one Sb atom on free-standing monolayer 1H-MoS2 with two neighbouring empty S columns | r2SCAN+rVV10 (remark: not checked against measurements; leaving the opening costs more) | penetration barrier through the sheet from the landing site 2.66 eV
one W atom on free-standing monolayer 1H-TaS2 with one S vacancy in the upper face | RPBE on rev-vdW-DF2 geometries (remark: not checked against measurements; from below, a trap on the path costs more to leave) | crossing barrier from the upper face to the lower face, with the landed adatom as initial state 2.11 eV | permeation barrier through the sheet from the lower side, relative to the adsorption site where the atom lands 1.60 eV
one Ti atom on free-standing monolayer h-BN with a V_B + 3 O complex (single B vacancy, 3 rim atoms replaced by O) | r2SCAN+rVV10 (remark: not checked against measurements) | penetration barrier through the sheet from the landing site 1.77 eV
K single atom + V_Se(top) in free-standing InSe monolayer | RPBE on r2SCAN+rVV10 geometries (remark: not checked against measurements) | crossing barrier from the upper face to the lower face, with the landed adatom as initial state 3.13 eV | permeation barrier through the sheet from the lower side, relative to the adsorption site where the atom lands 3.35 eV
one In atom on an ideal, vacancy-free GaS ML membrane (freestanding) | r2SCAN+rVV10 (remark: not checked against measurements) | penetration barrier through the sheet from the landing site 2.92 eV
Ta single atom on pristine 1H-phase MoSe2 monolayer, free-standing | r2SCAN+rVV10 (remark: not checked against measurements; the top is a crossing of two electronic states; a trap on the path costs more to leave; the highest hop lies on one face, not in the crossing) | penetration barrier through the sheet from the landing site 0.39 eV
one Co atom on free-standing pristine graphene, at 2% biaxial tension | RPBE on r2SCAN+rVV10 geometries (remark: not checked against measurements; assumes that the spin changes freely) | penetration barrier through the sheet from the landing site 6.75 eV
Rh on free-standing pristine 1L 1H-MoS2 under +2% biaxial strain (tensile) | RPBE on r2SCAN+rVV10 geometries (remark: not checked against measurements) | penetration barrier through the sheet from the landing site 3.17 eV
single Au adatom on suspended graphene with a tetravacancy made by removing one C atom and its three neighbours, each of its 6 edge atoms terminated by one H | rev-vdW-DF2 on r2SCAN+rVV10 geometries (remark: not checked against measurements; the highest hop lies on one face, not in the crossing) | penetration barrier through the sheet from the landing site 1.28 eV
Fe adatom on freestanding 1T-PtSe2 (monolayer) with an isolated Pt vacancy | RPBE on r2SCAN+rVV10 geometries (remark: not checked against measurements; may not be converged; the atom pulls one of the sheet's from its place; leaving the opening costs more) | crossing barrier from the upper face to the lower face, with the landed adatom as initial state 3.88 eV | permeation barrier through the sheet from the lower side, relative to the adsorption site where the atom lands 0.58 eV
Pb single atom on defective free-standing 1H-TaS2 monolayer with one missing Ta atom | r2SCAN+rVV10 on rev-vdW-DF2 geometries (remark: not checked against measurements; noisy, as this method makes the sheet falsely magnetic) | penetration barrier through the sheet from the landing site 0.95 eV
one Mo atom on a free-standing octahedral (1T) TiS2 monolayer missing one S atom from its upper face | RPBE on r2SCAN+rVV10 geometries (remark: not checked against measurements; a trap on the path costs more to leave; assumes that the spin changes freely) | crossing barrier from the upper face to the lower face, with the landed adatom as initial state 0.51 eV | permeation barrier through the sheet from the lower side, relative to the adsorption site where the atom lands 1.27 eV
Bi adatom on suspended single-layer 1H-MoS2 with a single Nb_Mo substitution | RPBE on r2SCAN+rVV10 geometries (remark: not checked against measurements; assumes that the spin changes freely) | penetration barrier through the sheet from the landing site 7.30 eV
one Cr atom on a free-standing octahedral (1T) SnS2 monolayer missing one S atom from its upper face | rev-vdW-DF2 on r2SCAN+rVV10 geometries (remark: not checked against measurements; a trap on the path costs more to leave; from below, a trap on the path costs more to leave) | crossing barrier from the upper face to the lower face, with the landed adatom as initial state 0.37 eV | permeation barrier through the sheet from the lower side, relative to the adsorption site where the atom lands 0.73 eV
lone Li atom on free-standing graphene with a divacancy edge-decorated by one H per rim atom (4 rim atoms) | HSE06+rVV10 on r2SCAN+rVV10 geometries (remark: not checked against measurements) | penetration barrier through the sheet from the landing site 0.73 eV
one Ga atom on free-standing pristine monolayer 1H-MoS2 | r2SCAN+rVV10 (remark: not checked against measurements) | penetration barrier through the sheet from the landing site 4.98 eV
one Y atom on free-standing 1L 1H-MoS2 with a 21.8°-misoriented 5-7 tilt boundary with S-S bonds | HSE06+rVV10 on r2SCAN+rVV10 geometries (remark: not checked against measurements; assumes that the spin changes freely; leaving the opening costs more) | penetration barrier through the sheet from the landing site 1.11 eV
K adatom on a free-standing 1T-HfSe2 monolayer with a nearest-neighbour Se divacancy across the layer, one vacancy in the top and one in the bottom face | r2SCAN+rVV10 (remark: not checked against measurements; the empty opening is metastable) | penetration barrier through the sheet from the landing site 2.34 eV
Ta adatom on a free-standing 1H-MoS2 monolayer containing a single top-layer S vacancy | r2SCAN+rVV10 (remark: not checked against measurements; from below, a trap on the path costs more to leave) | crossing barrier from the upper face to the lower face, with the landed adatom as initial state 3.59 eV | permeation barrier through the sheet from the lower side, relative to the adsorption site where the atom lands 1.94 eV
single Ni atom on bicrystalline freestanding monolayer h-BN, 21.8° tilt boundary, 5-7 ring structure with N-N bonds | HSE06+rVV10 on r2SCAN+rVV10 geometries (remark: not checked against measurements) | crossing barrier from the upper face to the lower face, with the landed adatom as initial state 2.41 eV | permeation barrier through the sheet from the lower side, relative to the adsorption site where the atom lands 2.41 eV
one Ti adatom on unsupported graphene with a tri-vacancy | r2SCAN+rVV10 (remark: not checked against measurements; the atom falls into the opening, which then holds it; leaving the opening costs more) | penetration barrier through the sheet from the landing site 0.00 eV
Al single atom + V_S(top) in free-standing GaS monolayer | rev-vdW-DF2 on r2SCAN+rVV10 geometries (remark: not checked against measurements; a trap on the path costs more to leave; from below, a trap on the path costs more to leave) | crossing barrier from the upper face to the lower face, with the landed adatom as initial state 1.62 eV | permeation barrier through the sheet from the lower side, relative to the adsorption site where the atom lands 1.52 eV
lone chromium atom on a free-standing one-layer 1H-MoSe2 membrane with a small pore of two neighbouring missing Se columns | r2SCAN+rVV10 (remark: not checked against measurements; assumes that the spin changes freely; leaving the opening costs more) | penetration barrier through the sheet from the landing site 0.32 eV | out-of-plane migration barrier through the layer, starting at the deepest site 0.43 eV
Mn single atom on defective free-standing 1H-WSe2 monolayer with one missing W atom | rev-vdW-DF2 on r2SCAN+rVV10 geometries (remark: not checked against measurements; leaving the opening costs more; this method shows no barrier at that structure) | crossing barrier from the upper face to the lower face, with the landed adatom as initial state -0.15 eV | permeation barrier through the sheet from the lower side, relative to the adsorption site where the atom lands -0.14 eV